First-principles data

Formula & Symmetry & Case & Method & Energy relative to the unstrained structure [meV atom⁻¹] & avg. in-plane stress (+ = tension) [GPa] \\
\hline
rhombohedral Hf₃TiC₃N & R3m, no. 160 & +1% equibiaxial strain in (0001), other strain components zero & MACE-MPA-0 (machine-learned potential) & 4.958 & 6.584 \\